formula & symmetry & method & result \\
\hline
Y₆AgTe₅ & C2/m, monoclinic & r2SCAN+rVV10 & elastic constant (C44) 50.4 GPa; elastic constant (C55) 49.5 GPa; elastic constant (C66) 35.5 GPa; elastic constant (C15) -20.5 GPa; elastic constant (C25) 20.4 GPa; elastic constant (C35) -1.3 GPa \\
Y₅Cu₃ & P4/mmm, tetragonal & DFT-r2SCAN & elastic constant (C11) 103 GPa; elastic constant (C12) 38.4 GPa; elastic constant (C13) 36.7 GPa; elastic constant (C33) 99.8 GPa; elastic constant (C44) 30.1 GPa; elastic constant (C66) 28.8 GPa \\